## C5Hf2WZr2 in No. 194
DFT-PBEsol results
total magnetic moment per atom: 0.0 μB/atom

## HfRuTe in F-43m, (110) surface
DFT (r2SCAN) results
remark: on (110), next to Hf and Ru
CH4 dissociated-state energy with the fragments next to each other (r2SCAN meta-GGA): -0.41 eV

## Bi15F32O8Tl in No. 1
r2SCAN+rVV10 results
total magnetic moment per atom: 0.0 μB/atom

## MnSO4 (manganese sulphate) in No. 63, ion: H, by: interstitial, directions: 1
a search for hops corrected in HSE06 (with a learned potential, which alone relaxed some or all structures) results
hydrogen interstitial migration energy along the most favorable pathway (HSE06): 0.21 eV

## C3NbTa2 in No. 63, H at an interstitial site
DFT (r2SCAN) results
binding energy of a single interstitial H atom: -0.89 eV
lattice volume expansion due to a single hydrogen interstitial: 2.1 Å³
change in total magnetization of the cell upon insertion of one H atom: 0.00 μ_B

## AcNaSe2 in No. 166
PBE0 results
calculated bandgap: 3.8 eV

## Co2Ge6Ni in No. 71, slab: large
DFT (r2SCAN) results
r2SCAN-calculated hydrogen adsorption energy ΔE_H: -0.18 eV
r2SCAN-calculated oxygen adsorption energy ΔE_O: 0.86 eV
r²SCAN adsorption energy difference ΔE_H* − ΔE_O*: -1.05 eV

## F5K2OSb in No. 12
r2SCAN+rVV10 results
volume per atom: 15 Å³ per atom

## As4Co2FeGe2 in No. 14
DFT (r2SCAN) results
volume per atom: 16 Å³ per atom

## BiIn3O6 in No. 206, carriers: electrons
HSE06 with spin-orbit coupling where it matters, over all directions results
electron band mass: 1.11 m0

## AgHg3 in No. 63
revTPSS results
enthalpy of formation: 0.1 eV/atom

## La16O25(11-3) surface in No. 1
DFT (r2SCAN) results
surface energy γ: 0.8 J m-2